Calculated properties

Compound & Space group & Case & Functional & Remark & Isotropic hyperfine parameter a for ¹¹B [MHz] & ¹¹B anisotropic hyperfine constant b (A∥ = a + 2b) [MHz] \\
\hline
BN & F-43m & interstitial N, charge 0, spin 1/2, about D2 symmetry, nucleus: B with 4 N at 1.53 to 1.57 Å, 3.58 Å from the atom with the most spin, mean of 4 alike & HSE06 & in a test radical the isotropic part was over 25% off the all-electron value & 6.58 & 1.13 \\